monoclinic HfO2 (P21/c) alloyed with Al and Mo at 6.25% and 3.12% of the metal sites, respectively, zero pressure, one Hf29Al2MoO64 SQS
functional: HSE
remark: not checked against measurements
theoretical band gap (counting any defect levels): 3.3 eV

MgZnO2:W (space group Pmc2₁) with W substituting 6.25% of Zn, [W_Zn] = 1.3×10²¹ cm⁻³, ordered alloy, periodic array of neutral dopants, at the undoped r2SCAN lattice, site symmetry 1, no spin-orbit coupling
functional: r²SCAN
remark: not checked against measurements; another form is close in energy, and other methods may prefer it
theoretical mean energy of the lowest majority-spin impurity band in the gap (above the valence band edge): 1.84 eV
theoretical bottom of the lowest majority-spin impurity band in the gap (above the valence band edge): 1.60 eV
theoretical top of the lowest majority-spin impurity band in the gap (above the valence band edge): 1.95 eV
filling of the lowest majority-spin impurity band in the gap: 100 %
share on W of the lowest majority-spin impurity band in the gap: 54 %
share on W's neighbors of the lowest majority-spin impurity band in the gap: 19 %

zircon-type HfSiO4, Pt(Hf) defect, at the chemical-potential limit giving the lowest formation energy, Δμ(Pt) = 0 eV, Δμ(Hf) = -9.45 eV (elemental references)
functional: r²SCAN with HSE06 band edges
remark: an unsure finite-size correction; not checked against measurements
formation energy with Fermi level at valence band top (charge -4): 21.68 eV

clean In0.5Ga0.5As(110) surface, F atom (bonded to C; one of 6 alike) of intact adsorbed hexafluoroacetylacetone (enol), at a coverage of 0.69/nm²
functional: r²SCAN+rVV10
remark: the alloy is an ordered stand-in
bond length F-C: 1.34 Å
height above the adsorbate-free surface's top heavy atom: 3.0 Å

cristobalite-like GeSe2 in I-42d, #122, Li(i) defect
functional: HSE
remark: this charge state isn't settled
distance from the Li atom to its nearest neighbour, Se (charge -1): 2.53 Å

monoclinic ZrO2 in P21/c, Y on Zr's site, charge 0, spin 1/2, about C1 symmetry
functional: HSE
remark: a lower, rearranged state exists
net spin on all the O atoms: 1.04 electrons
net spin on all the Y atoms: -0.01 electrons
net spin on all the Zr atoms: -0.04 electrons

beta-Ga2O3, Re(Ga) defect, charge +3, spin 1/2, on the Ga site with 6 O at a mean 2.00 Å, about Cs symmetry, nucleus: Ga with 4 O at 1.81 to 1.92 Å, 3.42 Å from the atom with the most spin, mean of 2 alike
functional: HSE
remark: the isotropic part lacks core polarization
isotropic ⁶⁹Ga hyperfine coupling a: 50.9 MHz
axial ⁶⁹Ga hyperfine coupling b (A∥ = a + 2b): 4.19 MHz

tetragonal perovskite BaTiO3, Be(Ti) defect
functional: r²SCAN
remark: the perfect host is probably unstable at 0 K; this charge state isn't settled
Bader charge of the Be atom (defect charge +2): 1.76 e
Bader charge of the Be atom (defect charge +1): 1.76 e
Bader charge of the Be atom (defect charge -2): 1.76 e

amorphous In-Zn mixed oxide with a molar In-to-Zn ratio of 1:2, In atom (bonded to 5 O; 3.53 Å from the defect) at an O vacancy holding one H (charge +1; as H on metal; the missing O was bonded to 5 Zn; nearest metals Zn at 1.9 Å, Zn at 2.0 Å, Zn at 2.1 Å, Zn at 2.4 Å and Zn at 2.5 Å)
functional: r²SCAN
remark: such values missed their lab check, which had only other elements; a learned potential made the glass
quadrupole coupling C_Q of ¹¹⁵In: -111 MHz
field-gradient asymmetry η: 0.07

bare monoclinic HfO2(001), S atom (bonded to 2 H, and to Hf of the surface; donating an H bond to O) of intact adsorbed H2S, coverage 0.95 per nm²
functional: r²SCAN on r²SCAN+rVV10 geometries
remark: the surface is metastable, as it has a lower form; at best metastable, as a reacted form is lower
Bader charge of S (ground state): -0.20 e
Bader charge of S (with the core hole, counting its charge): -0.18 e
adsorbate's gain of Bader electrons with the core hole (which overstates the charge transfer): 0.29

P63mc phase of GaN incorporating 1.2×10²¹ Cl atoms per cm³ in place of 2.78% of its N atoms, periodic dopants in charge state q = 0, undoped lattice parameters from r2SCAN, w/o SOC
functional: HSE06 on r²SCAN geometries
remark: not checked against measurements
dopant scattering potential for electrons (rms matrix element times cell volume, between states 0.61 Å⁻¹ apart and 1.21 eV from the band edge): 110 eV Å³

Si adatom on MoSi2(110) (C11b, Mo/Si-terminated), surface reconstruction not considered
functional: RPBE + transition-state theory with r²SCAN vibrations
remark: the same calculation in r2SCAN missed its lab check on pure metals' adatoms; this ideal face wouldn't be stable in equilibrium
log10 of the defect's own diffusion coefficient in cm²/s at 300 °C (along [-110]): -8.2

breaking of the Sc-O bond in a cluster model of Sc2O3, ScF2(H2O)-OSc(OH)2(H2O), on reaction with HF2⁻ in the aqueous phase, with 3 extra explicit water molecules and 1 M etchant, route where the new group first attaches to the metal
functional: B3LYP-D4/C-PCM
remark: this method missed its lab check; the metal has fewer neighbors than in many solids, so may react far more easily than its film; the metal may hold too few waters; ωB97M-V's barriers on metals are below measured ones; forms with a further bridge, which can be much lower, were left out
Gibbs energy rise at 25 °C (between the two points that set ωB97M-V's barrier): 30.1 kJ/mol

W self-diffusion along the Σ9 (221)[1-10] symmetric tilt grain boundary in bcc W
functional: r²SCAN
remark: this method missed its lab check
formation energy of the W vacancy: 0.80 eV

AlCp adsorbed on Al/Cu-terminated η2-CuAl(001) (axes b < c < a)
functional: rev-vdW-DF2
shortest bond from adsorbate Al to surface Al: 2.65 Å
shortest bond from adsorbate Al to surface Cu: 2.98 Å
longest Al-C bond length within the adsorbate: 2.48 Å
longest C-C bond length within the adsorbate: 1.43 Å

a free-standing (211) film of 5 cation layers cut from antipolar orthorhombic (Pbca) Hf0.5Zr0.5O2, indexed on a 10.0 × 5.2 × 5.1 Å cell, Hf and Zr in alternate planes, at -1.5% biaxial strain, bare
functional: LDA on r²SCAN+rVV10 geometries
remark: not checked against measurements
surface energy (mean of both faces, relative to the equally strained crystal): 1.4 J/m²
energy relative to the bulk monoclinic (P21/c) phase without strain: 413.2 meV per cation
energy of the equally strained crystal that it was cut from relative to the bulk monoclinic (P21/c) phase without strain: 24.9 meV per cation
magnitude of the difference between its faces' vacuum levels: 0.05 eV

Mo(110)(2×1)-O at half-monolayer coverage, threefold-hollow sites, one impact of a neutral 50 eV Ar atom, incident at 30° from the normal, on a line that passes 0.18 Å from Mo at the top and 1.82 Å from O 1.1 Å above the top, slab at 0 K
functional: r²SCAN
remark: not checked against measurements; one trajectory, not a mean
lasting energy change (of the relaxed slab and whatever left it, at rest, over the untouched slab and the free projectile): 0.43 eV

α-Al2O3, Au(i) defect, charge 0, spin 1/2, about C1 symmetry, nucleus: O with 4 Al at 1.84 to 2.10 Å, 2.68 Å from the atom with the most spin
functional: HSE
remark: this charge is never the stable one
net p spin on the atom (in its PAW sphere): 0.017 electrons

amorphous Ga-Zn mixed oxide with a molar Ga-to-Zn ratio of 5:1, Ga atom (bonded to 4 O at 1.84 to 1.90 Å), quenched, defect-free, sample ID 5
functional: r²SCAN
remark: such values missed their lab check; a learned potential made the glass
quadrupole coupling C_Q of ⁷¹Ga: 20.7 MHz
field-gradient asymmetry η: 0.34

pristine Al(111), band of the antisymmetric C-H stretch of CH3 bonded to Al (2 modes per cell) at the reacting site after the step SiMe3* → SiMe2* + Me* (earlier: SiMe3(NMe2) dissociates at its bond to NMe2), supercell cross-section 1.1 nm²
functional: GGA-PBEsol
remark: the product may have lower forms
mean length of the stretching bonds: 1.105 Å

single W adatom on the Ta(110) surface whose outermost layer is one-quarter Ga
functional: r²SCAN+rVV10
remark: not checked against measurements; the added element's arrangement is assumed
hopping diffusion barrier in the easiest direction: 1.548 eV
barrier for exchange with a surface atom: 1.114 eV

Se on S's site beside a vacancy of S across the layer in free-standing monolayer 2H-WS2
functional: r²SCAN+rVV10
remark: such values missed their lab check
transition level above valence band (0/-1): 1.81 eV
transition level below conduction band (0/-1): 0.16 eV
transition level relative to the vacuum level (0/-1): -4.14 eV

the reaction [CH3][N]1[Si]2[N]([CH3])[C]12[CH3]* → cyclo[C(CH3)N(CH3)SiN(CH3)]* on Ru(10-11)
functional: rev-vdW-DF2
remark: this method missed its lab check; a bond is so stretched that an adsorbate may be little more than its pieces; further bonds break past the saddle
activation barrier from the adsorbed reactant: 0.17 eV

the aqueous cleavage of the Si-O bond of Si(OSiH3)(CH3)2-OSiH3 (a cluster model of a low-k organosilicate) by H2PO4⁻, 3 further explicit waters, etchant at 1 mol/L, associative path
functional: r²SCAN-D4/SMD//B3LYP-D4
remark: this method missed its lab check
Gibbs energy of the reactant complex relative to the separated reactants (25 °C): 24.5 kJ/mol
Gibbs energy of the intermediate relative to the separated reactants (adduct, 25 °C): 79.6 kJ/mol
Gibbs energy of the second transition state relative to the separated reactants (Si-O breaks and H transfer, 25 °C): 79.8 kJ/mol
Gibbs energy of the product complex relative to the separated reactants (25 °C): 15.1 kJ/mol